Computed values

| formula | symmetry | theory | result |
|---|---|---|---|
| Cs2NiAtO6 | C2/m | r²SCAN+U | hole effective mass perpendicular to the ab plane 8.7 mₑ |
| YUC2 | R-3m | r2SCAN | Bader partial charge averaged over Y sites 1.83 e; Bader partial charge averaged over U sites 2.00 e; Bader partial charge averaged over C sites -1.92 e |
| Ho7Co4InGe12 | P4/m | r2SCAN | spectral reflectance R(λ) at 450 nm 48 %; spectral reflectance R(λ) at 550 nm 52 %; spectral reflectance R(λ) at 633 nm 51 %; spectral reflectance R(λ) at 650 nm 51 % |
| TlZn(SO4)Cl | P2_1/c | r2SCAN | mean Bader atomic volume of thallium 30.7 Å^3; mean Bader atomic volume of zinc 11.1 Å^3; mean Bader atomic volume of sulfur 3.5 Å^3; mean Bader atomic volume of chlorine 31.7 Å^3; mean Bader atomic volume of oxygen 15.8 Å^3 |
| CoNiB2 | Amm2 | r2SCAN | worst-axis resistivity scaling figure of merit ρ0 × λ 19.6 ×10⁻¹⁶ Ω m² |
| Au8InAl2 | C2/m | r2SCAN | mean Bader atomic volume of gold 20.6 Å^3; mean Bader atomic volume of indium 16.6 Å^3; mean Bader atomic volume of aluminum 6.3 Å^3 |
| AlTa7N8 | Fm-3m | r2SCAN | L* value 92; redness (a*) 0.00; b* value 6; C* (CIELAB color) 6 |
| CaIn2O4 | Pnma | r2SCAN | hull distance 0.0 meV atom⁻¹; atomisation energy per atom 4.87 eV/atom; mass per unit volume 6.30 g/cm³ |
| CaLaAl3O7 | P2_1 | r2SCAN | energy separation between the two highest valence bands 0.00 eV |
| La2Cu3Ga4Al | P-4m2 | r2SCAN | spectral reflectance R(λ) at 450 nm 51 %; spectral reflectance R(λ) at 550 nm 53 %; spectral reflectance R(λ) at 633 nm 54 %; spectral reflectance R(λ) at 650 nm 54 % |
| Ti4WC5 | R-3m | r2SCAN | volume per atom 10.2 A^3/atom |
| La3Zn2Si2 | C2/m | r2SCAN | DOS at the Fermi level 0.65 per eV per atom |
| SmCuSi | P6_3/mmc | r2SCAN | width of the photon-energy range with hyperbolic dispersion 0.11 eV; average interband ε₂ between 800 and 2500 nm 32 |
| Y5Sc4Al4 | C2/m | r2SCAN | calculated Eg 0.00 eV |
| Sc3CuC4 | Immm | r2SCAN | elastic tensor component C11 273 GPa; elastic tensor component C12 103 GPa; elastic tensor component C13 107 GPa; elastic tensor component C22 364 GPa; elastic tensor component C23 51.2 GPa; elastic tensor component C33 313 GPa |
| Nb4Ni2In5 | P2/m | r2SCAN | interband ε2 at 3 eV 19; interband ε2 at 5 eV 12 |
| TiMnAs | Pnma | r2SCAN | volume per atom 14.6 A^3/atom |
| Pd4Cu3Sn | P4/mmm | r2SCAN | Sn 5p orbital occupancy per atom 2.7; EF-referenced center of mass of the occupied Sn 5p partial DOS -4.42 eV |
| VRhIr | Cmcm | r2SCAN | Bader partial charge averaged over V sites 1.23 e; Bader partial charge averaged over Rh sites -0.38 e; Bader partial charge averaged over Ir sites -0.85 e |
| MgRh3B | P6_3/mmc | r2SCAN | intraband plasma frequency 4.31 eV; rms electron group velocity at EF 3.38 ×10⁵ m/s; bulk resistivity × electron mean free path 9.92 ×10⁻¹⁶ Ω m²; minimum plasma energy ħω_p 4.08 eV; largest principal plasma frequency 4.74 eV; ρλ along the most favorable axis 8.00 ×10⁻¹⁶ Ω m² |
| TiTaTe4 | P2/m | r²SCAN+rVV10 | volume-normalised absorption cross-section of a small spherical particle in water over 400–700 nm 14 μm²/μm³; volume-normalised absorption cross-section of a small spherical particle in water over 700–1350 nm 8.8 μm²/μm³ |
| CaYPt4Si4 | P4mm | r2SCAN | Bader partial charge averaged over Ca sites 1.43 e; Bader partial charge averaged over Y sites 1.81 e; Bader partial charge averaged over Pt sites -1.77 e; Bader partial charge averaged over Si sites 0.96 e |
| Cs3NaU2Se6 | C2/m | r²SCAN+rVV10 | shortest U–Se distance 2.85 angstrom; shortest Na–Se distance 3.04 angstrom; shortest Cs–Se distance 3.48 angstrom |
| VMo2Mn5B2 | P4/mbm | r2SCAN | μ_0M_s 0.60 T; Fermi-level spin polarization 1 % |